DFT results

Crystal & Functional & Energy of the broken-symmetry triplet relative to the quintet [kJ/mol] \\
\hline
gaseous VCl & ωB97M-V//PBE0-D3(BJ) & 51.6 \\
gaseous VBr & r2SCAN-D4//PBE0-D3(BJ) & 83.5 \\